r2SCAN predicts that cubic O6SnSr2Zr in Fm-3m has an E_hull of 33 meV atom⁻¹, a cohesive energy (E_coh) of 5.98 eV/atom, a volumetric mass density of 5.79 g/cc and a ΔEf with SOC of -3.017 eV/atom.